Q: What does RPBE give for interstitial Cl in Fe [Im-3m] (ferromagnetic, another low site, Cl next to 5 Fe, 1.47 Å from the nearest ideal Fe site)?
A: The d_min(Cl-Fe) is 1.99 Å.